DFT results

Be₂LaKSi₂ in P3̄m1, trigonal by DFT (r2SCAN) -> bulk modulus K 47 GPa